{"formula": "WMg2Se4", "sg": "P21/c", "xc": "r2SCAN+rVV10", "volume [Å^3/atom]": 22.7}
{"formula": "MnAg2Se3S", "sg": "Pc", "xc": "r2SCAN+rVV10", "volume [Å^3/atom]": 22.3}
{"formula": "RuYO4", "sg": "P21/c", "xc": "HSE", "computed minimum direct band gap [eV]": 1.89}
{"formula": "Sn2Al2CuP5", "sg": "P1", "xc": "r2SCAN+rVV10", "volume [Å^3/atom]": 21.6}
{"formula": "Ga4AgP3Se2", "sg": "P1", "xc": "r2SCAN+rVV10", "volumetric mass density [g/cm3]": 4.88, "energy above the convex hull of competing phases [meV atom⁻¹]": 28, "atomization energy per atom [eV atom⁻¹]": 3.62}
{"formula": "Mn4Nb2Si5", "sg": "Ibam", "xc": "r²SCAN", "highest magnetic moment on any atom [μ_B]": 2.62, "magnetization [T]": 0.00, "Fermi-level spin polarization magnitude [%]": 0.00, "ferromagnetic stabilization energy relative to the lowest competing magnetic order [meV per magnetic atom]": -48}
{"formula": "Ga7Ge2", "sg": "Fmm2", "xc": "r²SCAN", "magnetic moment [μB per atom]": 0.00}
{"formula": "Rb6As2TeSe3S4", "sg": "Cm", "xc": "HSE", "magnetic moment [μB per atom]": 0.00}
{"formula": "Cu9Ge", "sg": "P21/m", "xc": "r²SCAN", "magnetic moment [μB per atom]": 0.00}
{"formula": "Ru4Nb5B", "sg": "Cmcm", "xc": "r²SCAN", "ΔHf [eV atom⁻¹]": -0.34}
{"formula": "BeF2 (beryllium difluoride)", "sg": "P42/mnm", "xc": "r2SCAN0", "computed VBM–CBM gap [eV]": 11.72}
{"formula": "FeZnSr4N4", "sg": "C2/m", "xc": "r²SCAN", "ΔHf [eV atom⁻¹]": -0.71}
{"formula": "MnBaGe", "sg": "P4/nmm", "xc": "r²SCAN", "ΔHf [eV atom⁻¹]": -0.54}
{"formula": "BeSi2Sb2", "sg": "C2/c", "xc": "r2SCAN+rVV10", "computed minimum direct band gap [eV]": 0.20}
{"formula": "Mo2ZrO6", "sg": "P21/c", "xc": "r²SCAN", "volume [Å^3/atom]": 11.4}
{"formula": "Be2CoH5", "sg": "I4", "xc": "r²SCAN", "volume [Å^3/atom]": 5.8}
{"formula": "AlScCa3Sb4", "sg": "Pnma", "xc": "r2SCAN+rVV10", "volumetric mass density [g/cm3]": 4.39, "energy above the convex hull of competing phases [meV atom⁻¹]": 48, "atomization energy per atom [eV atom⁻¹]": 3.86}
{"formula": "TiCu2O4", "sg": "P2/m", "xc": "r²SCAN", "volumetric mass density [g/cm3]": 5.31, "atomization energy per atom [eV atom⁻¹]": 5.19}
{"formula": "Ga4BaC5", "sg": "Cmcm", "xc": "r2SCAN+rVV10", "volumetric mass density [g/cm3]": 5.05, "energy above the convex hull of competing phases [meV atom⁻¹]": 307, "atomization energy per atom [eV atom⁻¹]": 5.25, "density of states at the Fermi level [per eV per atom]": 0.23}
{"formula": "Ga8RhCo4Mn2", "sg": "P4/mmm", "xc": "r²SCAN", "volumetric mass density [g/cm3]": 8.26, "atomization energy per atom [eV atom⁻¹]": 3.79, "density of states at the Fermi level [per eV per atom]": 0.341}
{"formula": "Pd4Hf3P4", "sg": "Pm", "xc": "r²SCAN", "volume [Å^3/atom]": 16.6}
{"formula": "ScMgSbO5", "sg": "P21/c", "xc": "r2SCAN+rVV10", "computed VBM–CBM gap [eV]": 3.04}
{"formula": "Sn2RhCr", "sg": "Amm2", "xc": "r²SCAN", "magnetic moment [μB per atom]": 0.06}
{"formula": "ScAlZrSe5", "sg": "Pmn21", "xc": "r2SCAN+rVV10", "volume [Å^3/atom]": 26.5}